Simulation summary

[DFT-PBEsol] Al2NP (R-3m, rhombohedral): a-axis lattice constant = 3.142 Å, c-axis lattice parameter = 16.59 Å, density = 3.474 g cm⁻³, average nearest-neighbor distance = 2.220 Å, separation of the closest pair of atoms = 2.151 Å
[MACE-MPA-0 (machine-learned potential)] Rh2O3(II)-type Al2O3, (010) facet, d_slab = 4.8 Å: surface energy = 1.81 J/m2 [observed: Al2O3 (phase not stated): mean surface energy = 0.905 J/m² (polycrystal)]
[DFT-PBE] GaB2N2As (Cm, monoclinic), neutral vacant N site (4-fold site), 36 atoms per supercell (remark: doubtful): total spin magnetic moment of the cell = 1 μ_B
[DFT-PBEsol] ZrHf3O8 (P-42m, tetragonal): a-axis lattice constant = 5.036 Å, c-axis lattice parameter = 5.142 Å
[DFT (LDA)] Nb2W2Mo (C2/m), (100) surface, 6.5 Å film: surface energy = 3.27 J/m2
[DFT-PBE] Ge3Si5 (P3m1, trigonal), neutral vacant Si site (site 4 of 5), 32 atoms per supercell: calculated E_gap (HOMO-LUMO) = 0.000 eV
[PET-MAD-S 1.6 (machine-learned potential)] SnPbSSe (R3m, rhombohedral), (11-20) facet, d_slab = 6.3 Å: surface energy = 0.45 J/m2
[DFT-r2SCAN] KNaSbNbO6 (F-43m, cubic): a-axis lattice constant = 7.903 Å
[DFT-r2SCAN] monoclinic HfO2 (P2_1/c, monoclinic), neutral vacant Hf site, supercell size: 24 atoms, chemical potential limit: O-rich (remark: doubtful: it includes the strain energy of another functional's geometry): energy of formation = 6.99 eV
[DFT-PBEsol] δ′-Ti2N, N-site C, dopant: C, 10%: DOS near EF (about ±0.4 eV) = 0.474 states/eV per atom
[revPBE+D3(BJ)] AlInN2 (P3m1, trigonal), (11-20) facet, d_slab = 8.3 Å: electron affinity χ = 4.18 eV
[SevenNet-0 (machine-learned potential)] Ni2GeSi (Pmn21), (100) surface, 6.8 Å film: surface energy = 1.27 J/m2
[DFT-r2SCAN] CuNi (C2/m, monoclinic): DOS near EF (about ±0.2 eV) = 0.949 states/eV per atom, mean carrier speed at the Fermi energy = 2.749 10⁵ m/s, spin polarization P close to the Fermi level = -62.01 %, largest local spin magnetic moment μ_spin = 0.423 μ_B
[PBE+D3(BJ)] orthorhombic perovskite PbBaO3, neutral vacant O site (5-fold site), 30-atom supercell, elemental reference states (remark: doubtful: it includes the strain energy of another functional's geometry): energy of formation = 2.03 eV
[DFT-r2SCAN] AlIn (P4/mmm): mean atomic volume = 21.3 Å³/atom
[DFT-PBE] SnSi5C6 (P3m1), neutral C vacancy (site 4 of 6), 48-atom cell, from the pure elements (remark: doubtful: it includes the strain energy of another functional's geometry): energy of formation = 3.64 eV